{"formula": "reactant complex of the gas-phase ligand exchange MoH2(EtCp)2 + Al(CH3)3 → MoH(EtCp)2(CH3) + AlH(CH3)2", "case": "2S+1 = 1", "xc": "PBE0-D3(BJ)//ωB97X-D3(BJ)", "remark": "not checked against measurements", "H − H(separated reactants) at 298 K [kJ/mol]": -71.2}